GaN, Ti interstitial defect (Tiᵢ), charge +1, spin 3/2, about C3v symmetry, nucleus: Ga with 4 N at 1.92 to 1.95 Å, 4.08 Å from the atom with the most spin, mean of 3 alike / PBEsol on HSE06 geometries (remark: the ground state is unsure) / quadrupole coupling eQVzz/h of ⁶⁹Ga: 4.73 MHz / net spin on the atom (in its Voronoi cell): 0.010 electrons
β-Ga2O3 in C2/m, Ni on Ga's site, charge 0, spin 1/2, on the Ga site with 6 O at a mean 2.00 Å, about C1 symmetry, nucleus: Ga with 4 O at 1.81 to 1.87 Å, 3.37 Å from the atom with the most spin / DD-PBE0 on HSE06 geometries / quadrupole coupling eQVzz/h of ⁶⁹Ga: -17.7 MHz / net spin on the atom (in its Voronoi cell): 0.003 electrons
InGaZnO4 in P2/m, Li on Zn's site next to N on O's site, Ga and Zn ordered in rows, charge +3, spin 1/2, on the O site with 2 Ga and 2 Zn at a mean 1.99 Å, about C1 symmetry, nucleus: Ga with 5 O at 1.84 to 2.11 Å, 2.67 Å from the atom with the most spin / r2SCAN on HSE06 geometries / quadrupole coupling eQVzz/h of ⁶⁹Ga: 27.6 MHz / net spin on the atom (in its Voronoi cell): 0.008 electrons